Simulation summary

Q: What does r2SCAN+rVV10 give for the etch step I2(g) → I (on its neighbour I) + I (on the site's own Ge), with the surface's Ge-I parted, which frees I2 (the first reaction of I2 near the Ge-Si back bond of (*Si)GeI3) on Si(111) with one H bonded to every outermost Si atom (cell area 1.15 nm²)?
A: The r‡(I-I), bond cleaved in the reaction is 2.97 angstrom and the ω_imag at the TS, lower bound on its absolute value is 120 cm^-1.